Calculated properties

DFT-HSE06 gives Sr-Sn co-doped wurtzite GaN with 25% Sr and 25% Sn on the cation sites (fully relaxed, single Ga₂₄Sr₁₂Sn₁₂N₄₈ SQS) (remark: this method missed its lab check) a calculated VBM–CBM gap (counting any defect levels) of 0.70 eV.